When Cl atom transfer from adsorbed SiBrCl to the Si-terminated C54-TiSi2(111) surface, leaving SiBr* is calculated with harmonic transition-state theory on RPBE//rev-vdW-DF2 (remark: the saddle has no imaginary mode on a rigid slab; the surface itself rearranges), the lg(k_fwd/s⁻¹) at 200 °C is 4.4, the lg(k_fwd/s⁻¹) at 300 °C is 5.8, the lg(k_fwd/s⁻¹) at 400 °C is 6.7 and the log10 of the reverse rate constant in s⁻¹ at 300 °C, per site at unit coverages is 7.5.